{"compound": "InGaZnO4 in the amorphous phase", "system": "O atom (bonded to 1 Ga and 3 Zn; 2.87 Å from the defect) at an O vacancy holding two H (charge 0; as two H on metals; the missing O was bonded to 1 In, 1 Ga and 1 Zn; nearest metals Ga at 1.8 Å, Zn at 2.2 Å, In at 2.3 Å, Zn at 2.8 Å and Ga at 3.6 Å)", "method": "r2SCAN", "remark": "such values missed their lab check; a learned potential made the glass; includes a lasting rearrangement of the glass", "oxygen-17 quadrupolar coupling C_Q [MHz]": -2.50, "quadrupolar asymmetry parameter η_Q": 0.55}